β-phase Si$_3$N$_4$(0001) with 6.0 NH$_2$ and 6.0 NH per square nanometre and SiH$_2$Cl$_2$ adsorbed on it, undissociated, 0.67 molecules/nm² | rev-vdW-DF2//r2SCAN+rVV10 (remark: not checked against measurements) | adsorbate binding energy E$_b$ (more negative = stronger binding): -0.46 eV